Calculated properties

Formula	Space group	Functional	Remark	Formation energy [eV per atom]
ordered HfSe₁.₅Te₀.₅	Pm, monoclinic	MACE-MPA-0 (machine-learned potential)	doubtful: it includes the strain energy of another functional's geometry	-1.22
SrCuZn₃	Cmcm, orthorhombic	PET-OMat-S (machine-learned potential)	-	-0.19
ordered Zn₀.₂₅Cd₀.₇₅Te	P4̄3m, cubic	DFT (LDA)	doubtful: it includes the strain energy of another functional's geometry	-0.34
VCr₃	Cmcm, orthorhombic	DFT-r2SCAN	-	0.13
NiCu₂	P3̄m1, trigonal	MS-B86bl	-	0.02
La₃Mo₂WN₆	C2/m, monoclinic	DFT (LDA)	doubtful: it includes the strain energy of another functional's geometry	-1.36
ordered Sr₀.₂₅Ca₀.₇₅ZrN₂	C2/m, monoclinic	DFT (LDA)	doubtful: it includes the strain energy of another functional's geometry	-1.94
ordered BaHf₀.₅Zr₀.₅Sn₂O₇	C2, monoclinic	DFT-PBEsol	-	-2.35
HfCuGe₂	P4/nmm, tetragonal	PET-OMat-S (machine-learned potential)	-	-0.40
Ti₃MoCo₂	P4/mmm, tetragonal	DFT-HSE06	doubtful: it includes the strain energy of another functional's geometry	-0.10
CaMgCu	P2₁/c, monoclinic	MS-PBEl	doubtful: it includes the strain energy of another functional's geometry	-0.10
CaCu3	R-3m	PET-MAD-S 1.6 (machine-learned potential)	-	-0.08
TlCuBiCl₆	C2, monoclinic	DFT-PBEsol	-	-0.86
In2BP3	I-4m2	DFT-PBEsol	-	0.04
ZrRuPdGa	I-4m2	PET-OMat-S (machine-learned potential)	-	-0.62
ordered InAs₀.₂₅P₀.₂₅Sb₀.₅	I4̄, tetragonal	DFT-PBEsol	-	-0.12
Au4SiGeO6	P1	PBEsol+D3(BJ)	doubtful: it includes the strain energy of another functional's geometry	-0.82
V₂NAs	P6₃/mmc, hexagonal	r2SCAN-L	doubtful: it includes the strain energy of another functional's geometry	-0.79
Ba₂CaNi₃Sn₃Ge₆	Fmm2, orthorhombic	DFT-PBEsol	-	-0.47
MgAl2SnAs4	I-42m	r2SCAN+D3(BJ)	doubtful: it includes the strain energy of another functional's geometry	-0.49
ordered MgGeP₀.₅Sb₁.₅	C2, monoclinic	PET-OMat-S (machine-learned potential)	-	-0.11
Ag₂CdSnS₃Se	Cm, monoclinic	SG4	-	-0.29
Cd₂HgO₃	R3̄m, rhombohedral	vdW-DF2	-	-1.07
Pt₄Au₃	R3̄m, rhombohedral	DFT-PBEsol	-	0.03